Compound; Space group; Functional; Energy of mixing from SiSn and SiC in the P-6m2 structure [meV/atom]
Si6SnC5; P31m; PBEsol+D3(BJ); 174.1